| Formula | System | Theory | Remark | Result |
|---|---|---|---|---|
| bare bixbyite In2O3(111) | surface O atom (bonded to H and 3 In; 0.1 Å above the adsorbate-free surface's top heavy atom) beside reacted HF (split into F (on In) and H (on O)), coverage 0.56 per nm² | PBEsol ΔSCF on r2SCAN+rVV10 geometries | its lab check passed, but had no case like this; other products may be lower | O 1s binding energy (referenced to the vacuum level of the adsorbate-free surface, calibrated to one measured line) 537.12 eV; oxygen 1s core-electron binding energy shift (ΔCEBE) from the same level in the substrate 2.01 eV |
| bare TiN (100) substrate | O atom (in C4H10O3P; bonded to P, and to Ti of the surface; one of 2 alike) of reacted BuPO3H2 (split into C4H10O3P (on Ti) and H (on Ti)), adsorbed at an areal density of 0.56/nm² | r2SCAN ΔSCF on r2SCAN+rVV10 geometries | its lab check passed, but had no case like this; other products may be lower | O 1s core-level binding energy (CLBE, Fermi-level reference, aligned to one measured peak) 531.54 eV |
| α-cristobalite SiO2 (101) with silanol number αOH = 4.9 nm⁻² (single silanols) | O atom (in C3H8O2V; bonded to C and V; accepting an H bond from O) of the adsorbed product of the step O-VO(OiPr)2* → O-VHO(OiPr)* + Me2C=O (earlier: VO(OiPr)3 binds at O-H and loses OiPr as iPrOH), adsorbed at an areal density of 0.61/nm² | HSE06 ΔSCF on r2SCAN+rVV10 geometries | its lab check passed, but had no case like this; the product may have lower forms | O 1s binding energy (referenced to the vacuum level of the adsorbate-free surface, calibrated to one measured line) 537.71 eV; oxygen 1s core-electron binding energy shift (ΔCEBE) from the same level in the substrate -0.24 eV |
| hydroxyl-terminated monoclinic HfO2 (-111) (terminal OH: 2.3 nm⁻², bridging OH: 2.3 nm⁻², H2O: 2.3 nm⁻²) | surface O atom (bonded to 2 H and Hf; donating an H bond to O; 0.2 Å below the adsorbate-free surface's top heavy atom) beside intact adsorbed HfCl4, adsorbed at an areal density of 0.76/nm² | r2SCAN ΔSCF on r2SCAN+rVV10 geometries | its lab check passed, but had no case like this; a bond of the surface opens | O 1s binding energy (referenced to the vacuum level of the adsorbate-free surface, calibrated to one measured line) 538.77 eV; oxygen 1s core-electron binding energy shift (ΔCEBE) from the same level in the substrate 4.03 eV; initial-state contribution to the substrate-referenced oxygen 1s binding-energy shift 2.13 eV; relaxation contribution to the O 1s chemical shift with respect to the substrate peak 1.90 eV |
| hydroxylated α-Al2O3 (0001) facet with bridge-bonded OH at a surface concentration of 15.3/nm² | O atom (in a molecule with no bond to the surface; bonded to P; accepting 2 H bonds from O) of intact adsorbed BuPO3H2, adsorbed at an areal density of 0.73/nm² | HSE06 ΔSCF on r2SCAN+rVV10 geometries | its lab check passed, but had no case like this | O 1s binding energy (referenced to the vacuum level of the adsorbate-free surface, calibrated to one measured line) 535.17 eV; oxygen 1s core-electron binding energy shift (ΔCEBE) from the same level in the substrate 1.02 eV |
| clean anatase TiO2(101) surface | O atom (bonded to H and C; donating an H bond to O) of intact adsorbed acetic acid, adsorbed at an areal density of 0.86/nm² | HSE06 ΔSCF on r2SCAN+rVV10 geometries | - | O 1s binding energy (referenced to the vacuum level of the adsorbate-free surface, calibrated to one measured line) 539.04 eV; oxygen 1s core-electron binding energy shift (ΔCEBE) from the same level in the substrate 3.40 eV |
| pristine aluminum (111) substrate | O atom (in C5H7CuO2; bonded to C, and to Al of the surface) of the adsorbed product of the step Cu(acac)2 → Cu(acac)* + acac*, adsorbed at an areal density of 0.91/nm² | PBEsol ΔSCF on r2SCAN+rVV10 geometries | its lab check passed, but had no case like this; the product may have lower forms | O 1s core-level binding energy (CLBE, Fermi-level reference, aligned to one measured peak) 532.06 eV |
| bare GaAs (110) substrate | O atom (bonded to Ru, and to Ga of the surface; one of 2 alike) of intact adsorbed RuO4, adsorbed at an areal density of 0.74/nm² | PBEsol ΔSCF on r2SCAN+rVV10 geometries | its lab check passed, but had no case like this; partly dissociated, with a bond stretched by over 18%; a bond of the surface opens | O 1s binding energy (referenced to the vacuum level of the adsorbate-free surface, calibrated to one measured line) 534.56 eV |